First-principles data

Compound & Case & Method & Remark & Result \\
\hline
a-SiO2 surface, OH coverage 4.1 nm⁻² & etch step (*O)3Si(OH) + HF(g) + NH3(g) → (*O)2SiF(OH) + *OH + NH3(g) (HF breaking the Si-O back bond, with NH3 as the proton's relay), at a site where one Si atom starts bonded to O at 1.59, O at 1.61, O at 1.64, O at 1.65 Å, 1.45 nm² cell & ωB97M-V//r2SCAN+rVV10 & not checked against measurements; a proton is already shared or passed in the adsorbed state; one patch of a glass that a learned potential made; one site of one small amorphous model; the surface is metastable, as it has a lower form & total co-adsorption energy of the two molecules in the initial state, negative for binding -1.62 eV \\
H-terminated Ge(111) (one H per surface Ge atom) & etch step (*Ge)2Ge(OH)2 + H2O(g) + H2O(g) → (*Ge)Ge(OH)3 + *GeH + H2O(g) (H2O breaking the Ge-Ge back bond, with a second H2O as the proton's relay; once the site has reacted with 1 H2O), 1.25 nm² cell & HSE06-D3(BJ)//r2SCAN+rVV10 & not checked against measurements & energy change on co-adsorbing the two unreacted molecules (negative means bound) -0.96 eV; overall reaction energy (isolated reactants to isolated products) 0.39 eV; ΔE_rxn (separated reactants → separated products, best site found) 0.31 eV; final-state energy relative to the separated reactants (products still adsorbed) 0.00 eV; desorption energy of the gas-phase product 0.39 eV \\
β-Si3N4(0001) (NH2: 6.0/nm², NH: 6.0/nm²) & reaction N-SiH2(NEt2)* + NH3 + NH3 → N-SiH2(NH2)* + HNEt2 + NH3 (co-reactant's ligand exchange; following N-H* + SiH2(NEt2)2 → N-SiH2(NEt2)* + HNEt2; the grafted Si is bonded to one NH of the surface), 1.50 nm² cell & HSE06-D3(BJ)//r2SCAN+rVV10 with a ωB97M-V cluster correction & not checked against measurements & energy of co-adsorbing both molecules before reaction, negative if bound -0.67 eV; overall reaction energy ΔE (isolated reactants → isolated products) 0.15 eV; energy change on going from infinitely separated reactants to surface-bound products, before any desorb -0.61 eV; E_des, both gas-phase products 0.76 eV \\